Computed values

* F6PdTl2 in Fm-3m, tin incorporated on the thallium sublattice (SnTl), 1/8 substitution: GGA-PBEsol (remark: doubtful) energy of substitution -0.34 eV
* Ba3In2O6 in I4/mmm, thallium incorporated on the indium sublattice (TlIn), 1/6 substitution: GGA-PBEsol energy of substitution 2.31 eV
* Mo2S7Sn2Te in Cm, selenium incorporated on the sulfur sublattice (SeS) (site 4 of 5), 1/28 substitution: r2SCAN+SOC (remark: doubtful: it includes the strain energy of another functional's geometry) energy of substitution 0.29 eV
* Ag4Mg6Y in P-6m2, lithium incorporated on the magnesium sublattice (LiMg) (4-fold site), 1/18 substitution: DFT-LDA (remark: doubtful: it includes the strain energy of another functional's geometry) energy of substitution 0.07 eV
* Ag3BiSe4 in I-42m, magnesium incorporated on the silver sublattice (MgAg) (site 1 of 2), 1/12 substitution: HSE06 hybrid DFT energy of substitution -2.33 eV
* H-phase AlNTi2, lithium incorporated on the titanium sublattice (LiTi), 1/16 substitution: HSE06 hybrid DFT energy of substitution 1.82 eV
* As2BaCu6 in P4/mmm, phosphorus incorporated on the arsenic sublattice (PAs), 1/8 substitution: vdW-DF2 (remark: doubtful: it includes the strain energy of another functional's geometry) energy of substitution -0.20 eV
* ullmannite-type BiIrSe, tin incorporated on the bismuth sublattice (SnBi), 1/8 substitution: vdW-DF-cx (remark: doubtful: it includes the strain energy of another functional's geometry) energy of substitution -0.08 eV
* D019 SnTi3, nickel incorporated on the tin sublattice (NiSn), 1/6 substitution: DFT-LDA energy of substitution 1.40 eV
* Ac2NOCl in P3m1, I substituting for Cl, 1 in 9: r2SCAN meta-GGA energy of substitution 1.48 eV
* GaS in R-3m, Al substituting for S, 1 in 26: HSE06 hybrid DFT (remark: doubtful: it includes the strain energy of another functional's geometry) energy of substitution 4.55 eV
* ScZr5Ru4 in P4/mmm, Na substituting for Zr (site 3 of 3), 1 in 20: GGA-PBEsol energy of substitution 2.85 eV
* Ti5Si3 in P63/mcm, In substituting for Ti (15-fold site), 1 in 20: r2SCAN meta-GGA energy of substitution 1.90 eV
* tetragonal WO3 in P4/ncc, Al substituting for W, 1 in 8: r2SCAN+rVV10 (remark: doubtful: it includes the strain energy of another functional's geometry) energy of substitution 4.83 eV
* AgAlAu2Te4 in I-42m, bismuth incorporated on the gold sublattice (BiAu), 1/8 substitution: r2SCAN meta-GGA energy of substitution -0.15 eV
* Co2Pt3Ni4 in C2/m, Ag substituting for Pt (next to 3 Co, 7 Ni and 2 Pt), 1 in 12: r2SCAN meta-GGA energy of substitution 1.26 eV
* Au4Ti in C2/m, antimony incorporated on the gold sublattice (SbAu), 1/24 substitution: HSE06 hybrid DFT energy of substitution 1.48 eV
* MgP2Pd5Y in P4/mmm, nickel incorporated on the palladium sublattice (NiPd) (14-fold site), 1/20 substitution: r2SCAN meta-GGA energy of substitution 1.03 eV
* Ni3C in R-3c, Ta substituting for Ni, 1 in 24: SevenNet-0 (machine-learned potential) energy of substitution -0.90 eV
* L21 AlNbRu2, silver incorporated on the niobium sublattice (AgNb), 1/8 substitution: GGA-PBEsol energy of substitution 3.02 eV
* damiaoite (In2Pt), antimony incorporated on the platinum sublattice (SbPt), 1/8 substitution: GGA-PBEsol energy of substitution 1.40 eV
* RhTiZn in P-3m1, hafnium incorporated on the titanium sublattice (HfTi), 1/12 substitution: DFT-LDA (remark: doubtful: it includes the strain energy of another functional's geometry) energy of substitution 0.02 eV
* pyrochlore Ca2O7Ta2, carbon incorporated on the oxygen sublattice (CO) (next to 4 Ca), 1/28 substitution: SevenNet-0 (machine-learned potential) energy of substitution 8.26 eV
* Al4La2MgZn3 in C222, tin incorporated on the aluminum sublattice (SnAl) (site 1 of 3), 1/12 substitution: r2SCAN+SOC (remark: doubtful: it includes the strain energy of another functional's geometry) energy of substitution 0.09 eV